Simulation summary

Crystal  Case  Method  Remark  Segregation energy from the ninth atomic layer to the second atomic layer (negative if favourable) [eV]  Segregation energy from the ninth atomic layer to the third atomic layer (between the dimer rows) (negative if favourable) [eV]  Segregation energy from the ninth atomic layer to the third atomic layer (under a dimer row) (negative if favourable) [eV]  Segregation energy from the ninth atomic layer to the fourth atomic layer (between the dimer rows) (negative if favourable) [eV]  Segregation energy from the ninth atomic layer to the fourth atomic layer (under a dimer row) (negative if favourable) [eV]  Segregation energy from the ninth atomic layer to the sixth atomic layer (negative if favourable) [eV]
clean Ge-terminated Si(001)-(2×1)  neutral As atom on Si's site, cell cross-section 2.36 nm² parallel to the surface  rev-vdW-DF2//r2SCAN+rVV10  r2SCAN+rVV10 missed its lab check; may include the trapping of the dopant's carrier  -0.46  -0.16  -0.27  -0.17  -0.30  -0.11
clean As-terminated Si(001)-(2×1)  neutral C atom on Si's site, cell cross-section 2.36 nm² parallel to the surface  RPBE//r2SCAN+rVV10  r2SCAN+rVV10 missed its lab check  0.54  0.54  -0.83  0.34  -0.50  -0.03
clean Si(001)-2×1, with its top layer of Ge  neutral Ge atom on Si's site, 2.36 nm² cell  RPBE//r2SCAN+rVV10  r2SCAN+rVV10 missed its lab check  -0.09  -0.04  0.01  -0.04  0.02  0.00
clean As-terminated Si(001)-(2×1)  neutral P atom on Si's site, cell cross-section 2.36 nm² parallel to the surface  rev-vdW-DF2//r2SCAN+rVV10  r2SCAN+rVV10 missed its lab check  0.32  0.27  -0.15  0.18  -0.07  0.01